Computed values

Ru(0001), with a quarter layer of O in hcp hollows (2×2), reaction HfCl4 → HfCl3* + Cl* at a full inhibitor layer of aniline (bound by aniline → C6H6N* + ½ H2; 4.0 per nm²), less one molecule per cell,, 1.76 nm² cell
functional: optB88-vdW//r²SCAN+rVV10
remark: not checked against measurements
adsorbed-product state energy with respect to the isolated reactants: -2.36 eV

clean (111) facet of Cu, reaction Ru(tmm)(CO)3 → Ru(tmm)(CO)2* + CO* (Ru(tmm)(CO)3 = tricarbonyl(trimethylenemethane)ruthenium) at a full inhibitor layer of butanoic acid (bound by nPrCOOH → C4H7O2* + ½ H2; 6.1 per nm²), less one molecule per cell,, 1.48 nm² periodic slab model
functional: r²SCAN+rVV10
remark: not checked against measurements; the inhibitors move aside, over an unknown barrier
adsorbed-product state energy with respect to the isolated reactants: 1.24 eV

a-SiO2 slab with 4.1 surface OH per nm², reaction O-[C3H9Si]* + Cu(dmap)2 → O-Cu(dmap)* + [C3H9Si]dmap (Cu(dmap)2 = bis(1-dimethylamino-2-propoxo)copper) at a full inhibitor layer of (dimethylamino)trimethylsilane (bound by SiMe3(NMe2) + H* → SiC3H9* + C2H7N; 2.8 per nm²), less one molecule per cell,, 1.45 nm² periodic slab model
functional: optB88-vdW//r²SCAN+rVV10
remark: not checked against measurements; one patch of a glass that a learned potential made; the slab has a lower form
adsorbed-product state energy with respect to the isolated reactants: -0.10 eV
reaction energy between isolated reactants and isolated products: 0.68 eV

a-HfO2 slab with 6.7 surface OH per nm², reaction GeCl4 → GeCl3* + Cl*, 1.19 nm² periodic slab model
functional: optB88-vdW//r²SCAN+rVV10
remark: not checked against measurements; one patch of a glass that a learned potential made
adsorbed-product state energy with respect to the isolated reactants: -1.29 eV

Si(100)-2×1:Cl, with a single Cl on every dimer atom, reaction Mo(PhEt)2 → Mo(PhEt)* + PhEt (Mo(PhEt)2 = bis(ethylbenzene)molybdenum), 1.18 nm² periodic slab model
functional: HSE06-D3(BJ)//r²SCAN+rVV10
remark: not checked against measurements; a structure isn't fully relaxed
reaction energy between isolated reactants and isolated products: 1.00 eV

bare Ir(111), reaction MoO2Cl2 → MoO2Cl* + Cl* at a full inhibitor layer of aniline (bound by aniline → aniline*; 1.3 per nm²), less one molecule per cell,, 1.59 nm² cell
functional: rev-vdW-DF2//r²SCAN+rVV10
remark: not checked against measurements
adsorbed-product state energy with respect to the isolated reactants: -2.30 eV

clean (100)-oriented TiN surface, reaction RuCpEt(CO)2 → RuC9H10O2* (in which its C bonds to the surface's N; RuCpEt(CO)2 = dicarbonyl(cyclopentadienyl)(ethyl)ruthenium), 1.16 nm² periodic slab model
functional: optB88-vdW//r²SCAN+rVV10
remark: not checked against measurements
adsorbed-product state energy with respect to the isolated reactants: -1.20 eV

clean (110) facet of Mo, reaction MoO2Cl2 → MoO2Cl2* (between the inhibitors) at a full inhibitor layer of hexanethiol (bound by HexSH → C6H13S* + ½ H2; 5.9 per nm²), 1.54 nm² periodic slab model
functional: optB88-vdW//r²SCAN+rVV10
remark: not checked against measurements; other bonds change too; the inhibitors move aside, over an unknown barrier
adsorbed-product state energy with respect to the isolated reactants: -2.29 eV

clean (110) facet of W, reaction MoOCl4 → MoOCl3* + Cl* at a full inhibitor layer of butanethiol (bound by BuSH → C4H9S* + ½ H2; 6.1 per nm²), 1.48 nm² periodic slab model
functional: optB88-vdW//r²SCAN+rVV10
remark: not checked against measurements; the inhibitors move aside, over an unknown barrier
adsorbed-product state energy with respect to the isolated reactants: -0.37 eV

amorphous Si2N2O with surface coverages of 1.7 nm⁻² for NH2, 3.4 nm⁻² for OH and 3.4 nm⁻² for NH, reaction O-H* + Hf(MeCp)2Me(OMe) → O-Hf(MeCp)2(OMe)* + CH4 (Hf(MeCp)2Me(OMe) = methoxo(methyl)bis(methylcyclopentadienyl)hafnium), 1.18 nm² periodic slab model
functional: ωB97M-V//r²SCAN+rVV10
remark: not checked against measurements; its edge-sharing tetrahedra may be unusually reactive; one patch of a glass that a learned potential made; the slab has a lower form
adsorbed-product state energy with respect to the isolated reactants: -2.54 eV
reaction energy between isolated reactants and isolated products: -2.32 eV
reaction energy from the separated reactants to the separated products, with the surface annealed: -2.51 eV
product desorption energy: 0.22 eV

non-crystalline RuO2 skin on Ru(0001) carrying 3.8 OH groups per nm² (native oxide of ruthenium, modelled), reaction [C6H6N]* + MoCl5 → Cl* + [C6H6N]MoCl4 at a full inhibitor layer of aniline (bound by aniline + OH* → C6H6N* + H2O; 3.8 per nm²), 1.57 nm² periodic slab model
functional: rev-vdW-DF2//r²SCAN+rVV10
remark: not checked against measurements; its electronic state is in doubt; one patch of a glass that a learned potential made
reaction energy between isolated reactants and isolated products: -0.02 eV

Mo native oxide, modeled as a-MoO3 with 4.1 OH/nm², reaction Ru(EtCp)2 → C14H17Ru* + H* (by C-H scission; Ru(EtCp)2 = bis(ethylcyclopentadienyl)ruthenium) at a full inhibitor layer of 3-hexyne (bound by hexyne + H* → C6H11*; 2.7 per nm²), 1.46 nm² periodic slab model
functional: HSE06-D3(BJ)//r²SCAN+rVV10
remark: not checked against measurements; one patch of a glass that a learned potential made
adsorbed-product state energy with respect to the isolated reactants: -0.30 eV

clean (0001) facet of Co, reaction MoCl5 → MoCl4* + Cl* at a full inhibitor layer of butanal (bound by butanal → C4H7O* + ½ H2; 6.1 per nm²), 1.47 nm² periodic slab model
functional: optB88-vdW//r²SCAN+rVV10
remark: not checked against measurements; a product has no bond to the surface, and might desorb; the inhibitors move aside, over an unknown barrier
adsorbed-product state energy with respect to the isolated reactants: -0.93 eV

hydroxylated monoclinic ZrO2(-111), with 4.5 bridging OH per nm², carrying the product of Ru(dmbd)(CO)3 → Ru(dmbd)(CO)2* + CO, reaction Ru(dmbd)(CO)2* + H2 → RuH(CO)2(dmbd·H)*, 1.33 nm² periodic slab model
functional: ωB97M-V//r²SCAN+rVV10
remark: not checked against measurements
adsorbed-product state energy with respect to the isolated reactants: 0.44 eV

β-Si3N4(0001) with 6.0 OH and 6.0 NH per nm², carrying the product of O-H* + Mo(MeCp)(CO)2(NO) → O-Mo(CO)2(NO)* + MeCpH, reaction Mo(CO)2(NO)* + H2 → Mo(CO)(NO)(H2)* + CO, 1.50 nm² cell
functional: r²SCAN+rVV10
remark: not checked against measurements; the precursor's own reaction is doubtful; the slab has a lower form
adsorbed-product state energy with respect to the isolated reactants: 1.09 eV
reaction energy between isolated reactants and isolated products: 1.27 eV
product desorption energy: 0.18 eV

Si0.5Ge0.5(100), with OH on each dimer's Si and H on its Ge, on alternate sides of the row, reaction Ge-H* + MoOCl4 → Ge-Cl* + MoHOCl3, 1.22 nm² cell
functional: rev-vdW-DF2//r²SCAN+rVV10
remark: not checked against measurements; one random arrangement of the alloy
adsorbed-product state energy with respect to the isolated reactants: -0.87 eV
reaction energy between isolated reactants and isolated products: -0.26 eV
product desorption energy: 0.61 eV

clean c-TaN(100), distorted, reaction RuCpEt(CO)2 → RuC9H10O2* (in which its C bonds to the surface's N; RuCpEt(CO)2 = dicarbonyl(cyclopentadienyl)(ethyl)ruthenium), 1.54 nm² periodic slab model
functional: rev-vdW-DF2//r²SCAN+rVV10
remark: not checked against measurements; a structure isn't fully relaxed; its electronic state is in doubt; the ideal slab's distortion is peculiar to this cell
annealed-surface reaction energy, separated reactants to adsorbed products: -2.37 eV

fully H-covered 4H-SiC(0001) with one adatom on each top Si site, reaction Si-H* + Hf(OtBu)4 → Si-OtBu* + HfH(OtBu)3 (Hf(OtBu)4 = tetrakis(tert-butoxo)hafnium), 1.56 nm² periodic slab model
functional: optB88-vdW//r²SCAN+rVV10
remark: not checked against measurements; on the hexagonally stacked one of this polytype's two terraces
adsorbed-product state energy with respect to the isolated reactants: -0.30 eV
reaction energy between isolated reactants and isolated products: 0.64 eV
product desorption energy: 0.94 eV